Simulation summary

Q: What does PBEsol on HSE06 geometries give for a defect pair of O at an interstitial site and Ga on the Si site in 4H-CSi (P63mc) (4H polytype, charge 0, spin 1/2, on the quasi-cubic site of Si, about Cs symmetry, nucleus: C with 4 Si at 1.86 to 1.90 Å, 2.83 Å from the atom with the most spin, mean of 2 alike)?
A: The carbon-13 contact hyperfine coupling is 19.0 MHz, the axial component b of the carbon-13 hyperfine tensor (A∥ = a + 2b) is 4.11 MHz and the integrated spin magnetization in the atom's Voronoi volume is 0.040 electrons.

Q: What does DD-PBE0 on HSE06 geometries give for a defect pair of Mg at a substitutional site and Be at a substitutional site in diamond (C) (charge 0, spin 1, about C3v symmetry, nucleus: C with 4 C at 1.51 to 1.55 Å, 1.51 Å from the atom with the most spin, mean of 6 alike)?
A: The carbon-13 contact hyperfine coupling is -4.64 MHz, the axial component b of the carbon-13 hyperfine tensor (A∥ = a + 2b) is 1.44 MHz and the integrated spin magnetization in the atom's Voronoi volume is 0.012 electrons.